Calculated properties

Y2Al3N5 in R-3m by PBEsol -> atomic volume 10.7 Å^3/atom